{"compound": "H2* on Cl-precovered Mo(110), 8.9 Cl nm⁻²", "system": "surface cell area 1.12 nm²", "method": "optB88-vdW//rev-vdW-DF2", "remark": "the same calculation in rev-vdW-DF2 missed its lab check on clean surfaces", "adsorption energy E_ads (negative = bound) [eV]": -0.06}
{"compound": "amorphous indium-gallium oxide (3:1 In:Ga)", "system": "O atom (bonded to 2 In and 1 Ga at 1.83 to 2.31 Å), defect-free, melt-quenched sample 1", "method": "DFT (r2SCAN)", "remark": "such values missed their lab check; a learned potential made the glass", "¹⁷O quadrupole coupling constant (C_Q) [MHz]": 4.75, "asymmetry parameter of the nuclear quadrupole interaction": 0.84}
{"compound": "lithium tantalate", "space_group": "R3c", "system": "LiNbO3-type crystal, [-1100] shear loading on (0001), cell otherwise free to relax", "method": "RPBE", "remark": "not checked against measurements; the functionals may not fail in the same way; in r2SCAN an instability sets in before the peak", "engineering shear strain at peak shear stress [%]": 11.3}
{"compound": "YB6", "space_group": "Pm-3m", "system": "r2SCAN structure", "method": "DFT (PBEsol)", "Sharvin conductance per unit area through the (001) plane [×10¹⁵ S/m²]": 0.506, "Sharvin conductance per unit area through the (110) plane [×10¹⁵ S/m²]": 0.466, "Sharvin conductance per unit area through the (111) plane [×10¹⁵ S/m²]": 0.475}
{"compound": "zirconium nitride", "space_group": "Fm-3m", "system": "freestanding (100) thin film (t = 0.46 nm), [001] transport, 2 ML slab, 300 K", "method": "PBEsol + non-self-consistent spin-orbit coupling on rescaled r2SCAN geometries", "remark": "not checked against measurements", "Sharvin conductance per unit width with EF shifted by -0.2 eV [G₀/nm]": 6.33, "Sharvin conductance per unit width with EF shifted by -0.1 eV [G₀/nm]": 6.97, "Sharvin conductance per unit width with EF shifted by +0.1 eV [G₀/nm]": 7.77, "Sharvin conductance per unit width with EF shifted by +0.2 eV [G₀/nm]": 7.98}
{"compound": "β-Si3N4(0001) with NH2 and NH coverages of 6.0 and 6.0 nm⁻²", "system": "band of the symmetric N-H stretch of weakly hydrogen-bonded NH2 bonded to Si (the higher in wavenumber of 2 such; 3 modes per cell) at the reacting site after the step N-H* + MoCl5 → N-MoCl4* + HCl, cell area 1.5 nm²", "method": "r2SCAN+rVV10", "remark": "such values missed their lab check in r2SCAN+rVV10; the product may have lower forms; rough for a hydrogen-bonded group", "anharmonic vibrational frequency in the Morse approximation [cm^-1]": 3355}
{"compound": "the gas-phase reaction Sn(NMe2)(OiPr)3 → Sn(OiPr)3 + NMe2", "method": "ωB97M-V//PBE0-D3(BJ)", "remark": "not checked against measurements", "bond-breaking enthalpy at 298 K [kJ/mol]": 248.1, "Gibbs free energy of reaction at 298 K and 1 bar [kJ/mol]": 192, "Gibbs free energy of reaction at 500 K and 1 bar [kJ/mol]": 152, "Gibbs free energy of reaction at 700 K and 1 bar [kJ/mol]": 114}
{"compound": "single Ru adatom on 1 ML pseudomorphic Au/W(110)", "method": "RPBE", "remark": "the same calculation in r2SCAN+rVV10 missed its lab check on metal adatoms; the added element's arrangement is assumed", "adatom adsorption energy E_ads (gas-phase atom as zero, negative if bound) [eV]": -2.806}